First-principles data

Within r²SCAN+rVV10 shifted to the HSE06 gap, Sn2OF2 (C2/m) is found to have a real part of the refractive index at 589 nm with the electric field 22° off the a axis of 2.13, a refractive index nb at 589 nm of 2.19 and a n(589 nm) at 29° from c of 2.39.
Within r²SCAN shifted to the HSE06 gap, TlKSeO4 (Cmcm) is found to have an index of refraction along a at a wavelength of 589 nm of 1.79, a refractive index nb at 589 nm of 1.84 and a refractive index nc at 589 nm of 1.82.
RuSr2KO5 (Immm) was studied in r²SCAN shifted to the HSE06 gap, where its index of refraction along a at a wavelength of 589 nm equals 2.51, its refractive index nb at 589 nm equals 2.21 and its refractive index nc at 589 nm equals 2.29.
AgCuBa2As2 (P-6m2) was studied in r²SCAN+rVV10 shifted to the HSE06 gap, where its refractive index perpendicular to the c axis at 589 nm equals 4.42 and its refractive index nc at 589 nm equals 3.57.
Within r²SCAN+rVV10 shifted to the HSE06 gap, C2H6N4O4PRb (Fdd2) is found to have an index of refraction along a at a wavelength of 589 nm of 1.65, a refractive index nb at 589 nm of 1.69 and a refractive index nc at 589 nm of 1.58.
C32H26O8 (P-1) was studied in r²SCAN+rVV10 shifted to the HSE06 gap, where its n(589 nm) at 18° from c equals 1.75, its real part of the refractive index at 589 nm with the electric field 33° off the a axis equals 1.98 and its 589 nm refractive index along an indicatrix axis inclined at 51° to b equals 2.13.
Tl2Ge3Br8 (C2/m) was studied in r²SCAN+rVV10 shifted to the HSE06 gap, where its refractive index nb at 589 nm equals 2.38, its real part of the refractive index at 589 nm with the electric field 29° off the a axis equals 2.40 and its n(589 nm) at 46° from c equals 2.53.
NiZnAs2O7 (P21/c) was studied in r²SCAN+U shifted to the HSE06 gap, where its n(589 nm) at 46° from c equals 1.82, its real part of the refractive index at 589 nm with the electric field 22° off the a axis equals 1.86 and its refractive index nb at 589 nm equals 1.88.